Calculated properties

TiHfCN [P-6m2, #187] by PBEsol+DMFT -> largest paramagnetic-state d-shell local moment at long times 0.141 μB, maximum equal-time d-shell moment 1.504 μB, ratio of the quasiparticle effective mass to the band mass 1.115
L12 Ni3Co [Pm-3m], +0.8% biaxial strain in the (001) plane by PBEsol+DMFT -> largest paramagnetic-state d-shell local moment at long times 1.402 μB, maximum equal-time d-shell moment 1.792 μB, ratio of the quasiparticle effective mass to the band mass 2.986
Ni3Ca2P4 [P-4m2, #115] by PBEsol+DMFT -> largest paramagnetic-state d-shell local moment at long times 0.068 μB, maximum equal-time d-shell moment 0.983 μB, ratio of the quasiparticle effective mass to the band mass 1.199
Ti2C [Pnnm], on the lattice of Sc2C by PBEsol+DMFT -> largest paramagnetic-state d-shell local moment at long times 0.139 μB, maximum equal-time d-shell moment 1.591 μB, ratio of the quasiparticle effective mass to the band mass 1.196
Ni3As2O8 [P-1] by PBEsol+DMFT -> largest paramagnetic-state d-shell local moment at long times 1.896 μB, maximum equal-time d-shell moment 1.925 μB
Ti3Mo3N4 [P4mm] by PBEsol+DMFT -> largest paramagnetic-state d-shell local moment at long times 0.237 μB, maximum equal-time d-shell moment 1.788 μB, ratio of the quasiparticle effective mass to the band mass 1.165
NiZn5O6 [C2/m, #12] by PBEsol+DMFT -> largest paramagnetic-state d-shell local moment at long times 1.886 μB, maximum equal-time d-shell moment 1.915 μB
ZrRhBi [F-43m] by PBEsol+DMFT -> largest paramagnetic-state d-shell local moment at long times 0.035 μB, maximum equal-time d-shell moment 1.162 μB